DFT results

formula	space group	method	remark	magnetic moment [μB per atom]
Zr$_6$RhBi$_2$	No. 189	r2SCAN	-	0.00
Cs$_2$PtSe$_2$	No. 71	r²SCAN+rVV10	-	0.00
YSCl	No. 62	r²SCAN+D4	-	0.00
La$_2$YbRh$_2$	No. 65	r2SCAN	the magnetic order is undecided	0.00